{"compound": "a free-standing (011) film of 3 cation layers cut from antipolar orthorhombic (Pbca) HfO2", "system": "indexed on a 10.0 × 5.2 × 5.0 Å cell, bare", "method": "PBEsol on r2SCAN+rVV10 geometries", "remark": "not checked against measurements", "relative energy of the parent bulk polymorph, referenced to bulk monoclinic P21/c [meV per cation]": 42.3}
{"compound": "t-ZrO2 (110) slab in vacuum (P42/nmc, 6 cation layers)", "system": "orientation given for a 3.6 × 3.6 × 5.2 Å bulk cell, top and bottom each with 2 × (O exchanged for 2 F) per 26 Å²", "method": "r2SCAN on r2SCAN+rVV10 geometries", "remark": "not checked against measurements", "relative energy of the parent bulk polymorph, referenced to bulk monoclinic P21/c [meV per cation]": 79.8}